Computed values

Task: estimate the TM result for a neutral Nb vacancy in TiNbGa6 (P4/mmm) (32-atom cell).
Answer: mean density of states in a window of roughly ±0.4 eV centred on EF 0.298 states/eV per atom

Q: What does SG4 give for a sheet of RuSe2 (C2/m) (2 layers)?
A: The theoretical lowest direct band-gap energy E_dir is 0.501 eV.

Q: What does PBEsol+DMFT give for a neutral H interstitial defect in TbFe4Al8 (I4/mmm) (26-atom cell)?
A: The highest long-lived on-site d-electron moment in the paramagnetic (PM) phase is 1.038 μ_B and the maximum short-time (τ = 0) d-shell moment is 1.925 μ_B.

Task: estimate the DFT (r2SCAN) result for V8MoW3Ni4 (I4/mmm) (remark: doubtful: the cell and its end members may not have kept one structure).
Answer: ΔH_mix relative to V2MoNi (P4/mmm) and V2WNi (P4/mmm) 0.092 meV/atom

Q: What does DFT-PBEsol give for Cd substituting for In (site 1 of 2) in InGaN2 (Cc) (1 in 12) (remark: doubtful)?
A: The net spin magnetic moment per cell is 0.437 μ_B and the largest on-site spin moment is 0.075 μ_B.

Q: What does DFT-PBEsol give for a Pb-on-Ir substitution in Mo3Ir (Pm-3n) (25% Pb)?
A: The mean density of states in a window of roughly ±0.4 eV centred on EF is 0.893 states/eV per atom.

Q: What does DFT (r2SCAN) give for a neutral La interstitial in BaLa8Ir4 (P-1) (26-atom cell)?
A: The mean density of states in a window of roughly ±0.4 eV centred on EF is 0.962 states/eV per atom.

Task: estimate the hybrid DFT (HSE06) result for Ti8C3P2N3 (P-3m1).
Answer: mean density of states in a window of roughly ±0.4 eV centred on EF 0.240 states/eV per atom

Q: What does optPBE-vdW give for a neutral Ag vacancy in BaAg2ZnF8 (P-1) (36-atom cell, from the pure elements) (remark: doubtful: it includes the strain energy of another functional's geometry)?
A: The ΔEf is 2.07 eV.

Q: What does hybrid DFT (HSE06) give for a N-on-O substitution in Fr3OI (P63/mmc) (1 in 6)?
A: The theoretical widest band gap in the vicinity of the Fermi level is 1.217 eV, the theoretical ε(lowest unoccupied) − ε(highest occupied) is 1.217 eV, the net spin magnetic moment per cell is 1 μ_B and the largest on-site spin moment is 0.597 μ_B.

Task: estimate the DFT (LDA) result for a Pb-on-Tl substitution (site 2 of 2) in YTl2InBr6 (R3) (1 in 6) (remark: doubtful: it includes the strain energy of another functional's geometry).
Answer: substitutional energy 1.38 eV

Q: What does HSEsol give for the (100) surface of Ag2GeSTe2 (Cmc21) (6.5 Å film) (remark: doubtful: it includes the strain energy of another functional's geometry)?
A: The surface energy σ is 0.16 J/m^2.

Task: estimate the DFT (r2SCAN) result for the (10-10) surface of Co5Pd (P-3m1) (13.1 Å film).
Answer: net magnetic moment μ 1.61 μ_B/atom

Q: What does ωB97X give for Cu3PS2Se2 (Pmn21)?
A: The theoretical widest band gap in the vicinity of the Fermi level is 6.162 eV and the theoretical ε(lowest unoccupied) − ε(highest occupied) is 6.162 eV.

Q: What does AM05 give for Ca2CdSb2 (Pnma)?
A: The theoretical band-gap energy is 0.39 eV.

Q: What does r2SCAN+rVV10 give for Magnéli phase Ti5O9?
A: The mean density of states in a window of roughly ±0.4 eV centred on EF is 0.425 states/eV per atom, the spin polarization P close to the Fermi level is 59.31 % and the largest on-site spin moment is 0.458 μ_B.